Calculations on the (110) surface of AcCo2Si2 (P21/c) (no spin) with DFT (r2SCAN) yield a work function of 2.7 eV.

Calculations on the PdCr2O6(20-1) surface (P2/m) with DFT (r2SCAN) yield a work function of 6.6 eV.

Calculations on the (111) surface of NbW2B (Pmmn) with DFT (r2SCAN) yield a work function of 4.6 eV.

Calculations on the (0001) surface of Ca3Sc8Ga3S16 (R-3m) with r2SCAN+rVV10 yield a work function of 3.9 eV.

Calculations on the (001) surface of W7As2 (I4/mmm) with DFT (r2SCAN) yield a work function of 4.4 eV.

Calculations on the (012) surface of MnP-type PdSi (Pnma) with r2SCAN+rVV10 yield a work function of 4.7 eV.

Calculations on the (10-1) surface of Ir2Si (P2/m) with DFT (r2SCAN) yield a work function of 4.9 eV.

Calculations on the Ti9O2N4(10-13) surface (P-3c1) with DFT (r2SCAN) yield a work function of 3.2 eV.

With DFT (r2SCAN), we obtain for the Fe2IrAl2(103) surface (I4/mmm) a work function of 4.3 eV.

With DFT (r2SCAN), we obtain for the Cr4ZrN5(001) surface (I4/m) a work function of 3.2 eV.

With DFT (r2SCAN), we obtain for the β-ZrSi(101) surface a work function of 4.1 eV.

With DFT (r2SCAN), we obtain for the BaPdPt2(001) surface (C2/m) a work function of 2.0 eV.

With DFT (r2SCAN), we obtain for the Hf5NbC6(10-1) surface (C2/m) a work function of 3.8 eV.

Calculations on the (010) surface of Co2FeSi (Cmcm) with DFT (r2SCAN) yield a work function of 4.9 eV.

Calculations on the Hf5ZrN4(011) surface (Pmmm) with DFT (r2SCAN) yield a work function of 3.5 eV.

With DFT-PBEsol, we obtain for the Pr3Sm2Ge3(11-22) surface (P63/mcm) a work function of 3.2 eV.